Computed values

HSE06 + spin-orbit coupling gives the AlxGa1−xAs (x = 0.6875)/AlxGa1−xAs (x = 0.25) heterojunction, pseudomorphic on GaAs(110) an electron barrier from the first layer into the second of -0.076 eV, a hole barrier from the first layer into the second of -0.249 eV, a calculated first layer's gap of 1.950 eV and a calculated second layer's gap of 1.624 eV.
HSE06 + spin-orbit coupling gives the HgxMg1−xTe (x = 0.625)/CdTe heterojunction, pseudomorphic on CdTe(001) an electron barrier from the first layer into the second of 0.398 eV, a hole barrier from the first layer into the second of 0.101 eV, a calculated first layer's gap of 0.767 eV and a calculated second layer's gap of 1.266 eV.
a dielectric-dependent hybrid + spin-orbit coupling gives the KxNa1−xNbO3 (x = 0.5)/BiAlxGa1−xO3 (x = 0.5) heterojunction, pseudomorphic on BiAl0.5Ga0.5O3(001) (remark: this method failed a lab check: barrier for electrons) an electron barrier from the first layer into the second of 0.660 eV.
a dielectric-dependent hybrid + spin-orbit coupling predicts that the Sr0.5Pb0.5Ti0.75Ge0.25O3/YGaxIn1−xO3 (x = 0.5) heterojunction, pseudomorphic on KTaO3(001) (remark: this method failed a lab check: barrier for electrons) has an electron barrier from the first layer into the second of 1.569 eV.
HSE06 + spin-orbit coupling gives AlSb/In0.4375Ga0.5625As0.5Sb0.5 on AlSb(001) an electron barrier from the first layer into the second of -1.074 eV, a hole barrier from the first layer into the second of -0.268 eV, a calculated first layer's gap of 1.543 eV and a calculated second layer's gap of 0.201 eV.
HSE06 + spin-orbit coupling gives the In0.1875Al0.0625Ga0.75As/GaAs heterojunction, pseudomorphic on GaAs(001) an electron barrier from the first layer into the second of 0.137 eV, a hole barrier from the first layer into the second of 0.046 eV, a calculated first layer's gap of 1.122 eV and a calculated second layer's gap of 1.304 eV.
HSE06 + spin-orbit coupling gives In0.75Ga0.25Sb/In0.4375Al0.5625Sb on InAs0.4375Sb0.5625(001) an electron barrier from the first layer into the second of 0.682 eV, a hole barrier from the first layer into the second of 0.308 eV, a calculated first layer's gap of 0.109 eV and a calculated second layer's gap of 1.099 eV.
HSE06 + spin-orbit coupling predicts that In0.125Al0.6875Ga0.1875Sb/AlAs0.375Sb0.625 on GaSb(110) has an electron barrier from the first layer into the second of -0.133 eV, a hole barrier from the first layer into the second of 0.368 eV, a calculated first layer's gap of 1.211 eV and a calculated second layer's gap of 1.447 eV.